DFT results

| crystal | symmetry | case | theory | remark | result | experimental value |
|---|---|---|---|---|---|---|
| C13H10CdFNO5 | P-1, no. 2 | (001) slab, terminated by H over CHF, 2 C and 2 C, from the bulk band edges | HSE06 hybrid DFT | - | IP 6.64 eV | - |
| AlB2-type yttrium disilicide | - | Mg at infinite dilution | r2SCAN meta-GGA | it replaces Si; with a chemical potential of 0.0 eV for the replaced atom | heat of solution ΔH_sol from the pure element 0.10 eV | - |
| YMgAg | P-62m, no. 189 | (10-10) slab, terminated by Y over Ag | r2SCAN meta-GGA | - | surface formation energy 1.22 J/m^2 | - |
| monoclinic fergusonite-type holmium niobate | - | (11-1) slab, terminated by O over Ho | r2SCAN meta-GGA | - | surface relaxation Δz of the outer O atoms (relative to the slab center, outward positive) 0.07 Å | - |
| Sr2InTaO6 | C2/m, no. 12 | - | r2SCAN meta-GGA | - | NN Ta–O separation 1.98 Å; NN In–O separation 2.15 Å; NN Sr–O separation 2.50 Å | - |
| Ge2ON2 | Cmc2_1, no. 36 | N_{i} center | r2SCAN with HSE06 band edges | further charges may be stable | ε(+3/+1) − E_v 0.96 eV; E_c − ε(+3/+1) 3.47 eV; ε(+1/0) − E_v 1.17 eV; E_c − ε(+1/0) 3.26 eV; ε(0/-1) − E_v 3.77 eV; E_c − ε(0/-1) 0.66 eV | - |
| thiospinel CuTi2S4 | Fd-3m | (111) surface, ending in half a plane of Ti over Cu | r2SCAN meta-GGA | - | mean tensile surface stress (τ_11 + τ_22)/2 -0.9 N/m | - |
| farringtonite Mg3(PO4)2 | P21/c | (010) surface, ending in half a plane of Mg over O, from the bulk band edges | HSE06 hybrid DFT | - | electron affinity 0.55 eV | - |
| ordered Zr0.75Ti0.25O2 | I-42m, no. 121 | (101) slab, terminated by O over Zr, from the bulk band edges | r2SCAN meta-GGA | - | electron affinity 2.76 eV | - |
| α-quartz silica | - | interstitial Cr (Cr_{i}) diffusion, charge state +2, unpaired electrons: 4 | RPA+ on HSE06's orbitals | this method missed its lab check | energy barrier to migration along [0 0 1] 0.45 eV | - |
| Ag2ZnI4 | Pmn21 | (110) surface, ending in I over AgI, from the bulk band edges | HSE06 hybrid DFT | - | IP 6.56 eV | - |
| Ca2FeN2 | C2/m, no. 12 | (001) slab, terminated by Ca over N | r2SCAN meta-GGA | - | surface relaxation Δz of the outer Ca atoms (relative to the slab center, outward positive) -0.03 Å | - |
| Y2NiAlO6 | P21/c | (001) surface, ending in half a plane of O over NiAl, from the bulk band edges | r2SCAN+U | - | electron affinity 5.26 eV | - |
| β-calcium nitride | - | Co_{Ca} center | r2SCAN with HSE06 band edges | - | ε(0/-1) − E_v 1.52 eV; E_c − ε(0/-1) 0.19 eV | - |
| Nd(NH2SO3)3·2H2O | P-1, no. 2 | - | r2SCAN+rVV10 | 4f levels left out | calculated monolayer energy gap 5.86 eV; calculated minimum vertical band gap of the free-standing layer 5.88 eV | - |
| antiperovskite Mn3SnN | - | (110) slab, terminated by half a layer of Mn over MnSnN | r2SCAN meta-GGA | - | surface relaxation Δz of the outer Mn atoms (relative to the slab center, outward positive) -0.18 Å | - |
| ScAlTeO6 | P-31c | Al on Sc's site | r2SCAN with HSE06 band edges | further charges may be stable | ε(+1/0) − E_v 1.00 eV; E_c − ε(+1/0) 4.29 eV | - |
| Rh2CrSn | I4/mmm, no. 139 | (001) slab, terminated by half a layer of CrSn over 2 Rh | r2SCAN meta-GGA | - | surface formation energy 2.23 J/m^2 | - |
| SrTiN2 | P4/nmm | Ti on Sr's site | r2SCAN with HSE06 band edges | further charges may be stable | ε(+2/+1) − E_v 1.61 eV; E_c − ε(+2/+1) 0.35 eV | - |
| iron disilicide | Cmce, no. 64 | As_{Si} center, Wyckoff position 16g (0.13, 0.23, 0.45), chemical potential limit giving the lowest defect formation energy | r2SCAN with HSE06 band edges | - | E_form (E_F at midgap) 1.03 eV | - |
| Rb2NaAl6F21 | C2, no. 5 | Si_{Al} center, 4c lattice site at (0.19, 0.22, 0.31) in reduced coordinates | r2SCAN with HSE06 band edges | By its imaginary polar vibration the perfect crystal would distort at 0 K, and these numbers are for the undistorted form | ε(+1/-1) − E_v 7.96 eV; E_c − ε(+1/-1) 1.61 eV | - |
| Cu2In2Se3S | C2, no. 5 | Cu vacancy migration, ion charge: 1, path: the easiest that leads in all three directions | r2SCAN on a learned potential's paths | - | migration energy for three-dimensional diffusion 1.13 eV | - |
| Ba2CuWO6 | I4/mmm, no. 139 | (101) slab, terminated by half a layer of Cu over BaO2 | r2SCAN meta-GGA | - | surface formation energy 0.87 J/m^2 | - |
| orthorhombic antimony selenide | - | (101) slab, terminated by Se over Se, from the bulk band edges | HSE06 hybrid DFT | - | electron affinity 4.53 eV | Sb2Se3 (Pnma): electron affinity 4.15 eV |